Simulation summary

Rb₂MnPo₂S₆ in #193 / r²SCAN+rVV10 / net spin moment 0.45 μB per atom